DFT results

1. NiV2S6 [C2/m]: r²SCAN+rVV10 B$_0$ 48 GPa
2. ZnNi$_2$WO$_6$ [R3]: r²SCAN+U B$_0$ 124 GPa
3. PdP$_2$S$_6$ [C2]: r²SCAN+rVV10 B$_0$ 30 GPa
4. LaRuPd$_2$Ga$_4$ [R$\bar{3}$m]: r2SCAN meta-GGA B$_0$ 112 GPa
5. Sc4Ru2PdIn [R-3m]: r2SCAN meta-GGA B$_0$ 125 GPa
6. Ni$_3$B [Cmcm]: r2SCAN meta-GGA B$_0$ 242 GPa
7. Mn5Sn7 [I4mm]: r2SCAN meta-GGA B$_0$ 54 GPa
8. Ag$_3$MnSc$_3$Se$_8$ [R$\bar{3}$m]: r2SCAN meta-GGA B$_0$ 59 GPa
9. GeIr$_2$Se$_5$ [P2/m]: r²SCAN+rVV10 B$_0$ 54 GPa
10. ZrNb$_2$As [Cmcm]: r2SCAN meta-GGA B$_0$ 163 GPa
11. LaRhAl$_6$ [P4/mmm]: r2SCAN meta-GGA B$_0$ 94 GPa
12. C12H16FeN2O8 [C2/m]: r²SCAN+rVV10 B$_0$ 20 GPa